Calculated properties

According to HSE06, cubic CaHF (F-43m) has an average volume per atom of 14 Å^3/atom.